DFT results

tetragonal CuEuSeF in P4/nmm, no. 129
functional: r2SCAN meta-GGA
⟨V_Bader⟩(Eu): 18.3 Å^3
⟨V_Bader⟩(Cu): 13.4 Å^3
⟨V_Bader⟩(Se): 26.1 Å^3
⟨V_Bader⟩(F): 13.0 Å^3

orthorhombic ZrTe3 in Cmcm, no. 63
functional: r2SCAN+rVV10
formation energy from the elements: -0.8 eV per atom

tetragonal ZnCuSc4 in P4/mmm, no. 123
functional: r2SCAN meta-GGA
⟨q_Bader⟩(Cu): -1.83 e
⟨q_Bader⟩(Zn): -1.69 e

DyRu2Ge2 in I4/mmm
functional: r2SCAN meta-GGA
imaginary part of the interband dielectric function at 0.5 eV: 30
imaginary part of the interband dielectric function at 0.75 eV: 35
imaginary part of the interband dielectric function at 1 eV: 18
imaginary part of the interband dielectric function at 1.25 eV: 13
imaginary part of the interband dielectric function at 1.5 eV: 10
imaginary part of the interband dielectric function at 2 eV: 16

SrIr2Al2 in I4/mmm
functional: r2SCAN meta-GGA
bare conduction-electron plasma energy Ep: 4.47 eV
smallest principal Drude plasma energy ħω_p: 3.84 eV
lowest plasmon energy ħω_pl: 15.65 eV
percentage of solar radiation absorbed by an opaque slab: 41 %
T_vis of a 10 nm film: 19 %
width of the hyperbolic region: 0.00 eV

Co2Sn3Se3 in R-3
functional: r2SCAN shifted to the HSE06 gap
long-wavelength limit of the optical refractive index n∞: 4.04
electronic contribution to the dielectric constant: 16.3
refractive index at 589 nm: 5.19
long-wavelength Δn: 0.068
birefringence Δn at 589 nm: 0.231
direct absorption onset at α = 1 μm⁻¹: 1.23 eV

hexagonal CuTi6Sb2 in P-62m, no. 189
functional: r2SCAN meta-GGA
volume: 18 Å³/atom

cubic Ba2B12H12 in Fm-3, no. 202
functional: r2SCAN meta-GGA
net magnetic moment μ: 0.0 μB per atom

monoclinic SmPmCe2N4 in P2/m, no. 10
functional: r2SCAN meta-GGA
total magnetic moment without the 4f contributions of Pm and Sm: 0.00 μB per formula unit

hexagonal V2ZrB6 in P6/mmm, no. 191
functional: r2SCAN meta-GGA
imaginary part of the interband dielectric function at 0.5 eV: 64
imaginary part of the interband dielectric function at 0.75 eV: 46
imaginary part of the interband dielectric function at 1 eV: 40
imaginary part of the interband dielectric function at 1.25 eV: 36
imaginary part of the interband dielectric function at 1.5 eV: 27
imaginary part of the interband dielectric function at 2 eV: 16

orthorhombic GaEu3O6 in Cmc21, no. 36
functional: HSE06 hybrid DFT
calculated min. direct gap: 3.22 eV

monoclinic HfZn2O4 in C2/m, no. 12
functional: r2SCAN meta-GGA
electron DOS mass mde: 0.37 m₀
effective DOS Nc (T = 300 K): 5.6e+18 cm^-3
ΔE to next CB: 1.52 eV
hole effective mass mh*: 1.6 m₀
effective hole mass for density of states calculations: 1.5 m₀
hole effective density of states (Nv) at 300 K: 4.7e+19 cm^-3